{"compound": "Ni4Mn", "space_group": "I4/m", "method": "r2SCAN meta-GGA", "heat of formation [eV atom⁻¹]": -0.11}
{"compound": "strontium phosphide", "space_group": "P-3m1", "method": "r²SCAN+rVV10", "B0 [GPa]": 36}
{"compound": "TaTlH2Cl8", "space_group": "P-1", "method": "r²SCAN+rVV10", "conduction-band effective mass at 3° from [10−1] [m₀]": 1.0, "conduction-band effective mass at 12° from [101] [m₀]": 4.5, "electron effective mass m* along a direction tilted 3° from the reciprocal axis b* [m₀]": 7.5}
{"compound": "Hf3Rh4", "space_group": "R-3", "method": "r2SCAN meta-GGA", "CIE L*": 74, "CIELAB red-green coordinate a*": 3, "colour coordinate b*": 3, "C*ab": 4}